Computed values

With transition-state theory on PBEsol with r2SCAN+rVV10's prefactor, we obtain for a single Rh adatom on Cu(100) (remark: the same calculation in r2SCAN+rVV10 missed its lab check on barriers; the prefactor is assumed, and may be tenfold off) a rate per path of the adatom exchange mechanism with a surface-layer atom at 25 °C of 0.25 s⁻¹, a rate per path of the adatom exchange mechanism with a surface-layer atom at 100 °C of 110 s⁻¹, a rate per path of the adatom exchange mechanism with a surface-layer atom at 250 °C of 120000 s⁻¹ and a rate per path of the adatom exchange mechanism with a surface-layer atom at 400 °C of 5.7e+06 s⁻¹.